DFT-r2SCAN run on SrPdIO6 in C2 finished: electron DOS effective mass = 8.7 m₀, effective density of states in the conduction band at 300 K = 6.4e+20 cm^-3, splitting between the lowest CB and the next like-spin CB = 0.16 eV, hole effective mass m_h* = 25 m₀, hole DOS effective mass = 16 m₀, VB effective density of states at 300 K = 1.5e+21 cm^-3
r²SCAN+rVV10 run on C15H9Br3N2O4S in P-1 finished: electron DOS effective mass = 7.5 m₀, effective density of states in the conduction band at 300 K = 5.1e+20 cm^-3, ΔE to next CB = 0.20 eV, hole effective mass m_h* = 5.2 m₀, hole DOS effective mass = 7.3 m₀, VB effective density of states at 300 K = 5e+20 cm^-3
r²SCAN+U+rVV10 run on Cr2SrCs3Cl9 in C2 finished: electron DOS effective mass = 1.5 m₀, effective density of states in the conduction band at 300 K = 4.5e+19 cm^-3, splitting between the lowest CB and the next like-spin CB = 0.65 eV, energy distance to the bottom of the conduction band of opposite spin = 2.31 eV, hole effective mass m_h* = 2.7 m₀, hole DOS effective mass = 1.4 m₀
DFT-r2SCAN run on Mg3NF3 in Pm-3m finished: electron DOS effective mass = 0.41 m₀, effective density of states in the conduction band at 300 K = 6.7e+18 cm^-3, hole effective mass m_h* = 2.3 m₀, hole DOS effective mass = 4.2 m₀, VB effective density of states at 300 K = 2.1e+20 cm^-3, splitting of the top two valence bands = 0.00 eV
r²SCAN+U run on CrCa2O4 in Pna21 finished: electron DOS effective mass = 9.9 m₀, effective density of states in the conduction band at 300 K = 7.8e+20 cm^-3, splitting between the lowest CB and the next like-spin CB = 0.00 eV, energy distance to the bottom of the conduction band of opposite spin = 0.21 eV, hole effective mass m_h* = 14 m₀, hole DOS effective mass = 8.9 m₀
r²SCAN+U run on MnSeO4 in Cmcm finished: electron DOS effective mass = 0.50 m₀, effective density of states in the conduction band at 300 K = 8.8e+18 cm^-3, splitting between the lowest CB and the next like-spin CB = 1.40 eV, hole effective mass m_h* = 5.6 m₀, hole DOS effective mass = 8.8 m₀, VB effective density of states at 300 K = 6.6e+20 cm^-3
DFT-r2SCAN run on K2CaHgF6 in P21/c finished: electron DOS effective mass = 0.79 m₀, effective density of states in the conduction band at 300 K = 1.8e+19 cm^-3, ΔE to next CB = 0.56 eV, hole effective mass m_h* = 4.0 m₀, hole DOS effective mass = 14 m₀, VB effective density of states at 300 K = 1.3e+21 cm^-3
r²SCAN+U run on FeMg3Si2O8 in Pmc21 finished: electron DOS effective mass = 0.56 m₀, effective density of states in the conduction band at 300 K = 1.1e+19 cm^-3, splitting between the lowest CB and the next like-spin CB = 0.29 eV, hole DOS effective mass = 35 m₀, VB effective density of states at 300 K = 5.2e+21 cm^-3, ΔE to next VB (same spin) = 0.00 eV
DFT-r2SCAN run on Be3ZnTe4 in P-43m finished: electron DOS effective mass = 0.33 m₀, effective density of states in the conduction band at 300 K = 4.8e+18 cm^-3, ΔE to next CB = 0.12 eV, hole effective mass m_h* = 0.47 m₀, hole DOS effective mass = 1.6 m₀, VB effective density of states at 300 K = 4.8e+19 cm^-3
DFT-r2SCAN run on InCu2O4 in I41/a finished: electron DOS effective mass = 2.7 m₀, effective density of states in the conduction band at 300 K = 1.1e+20 cm^-3, splitting between the lowest CB and the next like-spin CB = 0.33 eV, hole effective mass m_h* = 3.8 m₀, hole DOS effective mass = 8.8 m₀, VB effective density of states at 300 K = 6.6e+20 cm^-3
DFT-r2SCAN run on SnBaLi2S4 in I-42m finished: electron DOS effective mass = 0.61 m₀, effective density of states in the conduction band at 300 K = 1.2e+19 cm^-3, ΔE to next CB = 1.57 eV, hole effective mass m_h* = 1.1 m₀, hole DOS effective mass = 1.1 m₀, VB effective density of states at 300 K = 2.8e+19 cm^-3
r²SCAN+rVV10 run on Y4Te3Se4 in C2/m finished: electron DOS effective mass = 1.4 m₀, effective density of states in the conduction band at 300 K = 4.1e+19 cm^-3, ΔE to next CB = 0.41 eV, hole effective mass m_h* = 0.73 m₀, hole DOS effective mass = 1.4 m₀, VB effective density of states at 300 K = 4.3e+19 cm^-3